Simulation summary

[r2SCAN+rVV10 on r2SCAN geometries] Ni interstitial in a-SiBCN with 8% H, charge state q = +2, electron chemical potential at midgap, average over the cells' most stable sites (remark: not checked against measurements; the glass is a bond-switching model; the guest binds to a flaw of the glass in some cells; an electronic state is unsure; the glass settled further in some cells): dissolution energy relative to bulk Ni = 1.05 eV, incorporation energy relative to an isolated Ni atom = -3.79 eV